r2SCAN meta-GGA predicts that HfN (space group P63/mmc) (along: 0 0 1) has an ideal strength under tension parallel to c of 101.6 GPa and a tensile strain at maximum stress of 36 %.

r2SCAN meta-GGA gives LiCeO2 (space group P4/mmm) (along: 0 0 1) an ideal strength under tension parallel to c of 53.4 GPa and a tensile strain at maximum stress of 36 %.

r2SCAN meta-GGA gives AcNiO2 (space group P4/mmm) (along: 0 0 1) an ideal strength under tension parallel to c of 36.7 GPa and a tensile strain at maximum stress of 26 %.